First-principles data

| Formula | System | Method | Bond length Hf-F [Å] | Bond length Hf-N (to the surface) [Å] | Height above the adsorbate-free surface's top heavy atom [Å] |
|---|---|---|---|---|---|
| bare TiN(100) | Hf atom (bonded to 4 F, and to N of the surface) of intact adsorbed HfF4, coverage 0.86 per nm² | r²SCAN+rVV10 | 2.01 | 1.96 | 2.0 |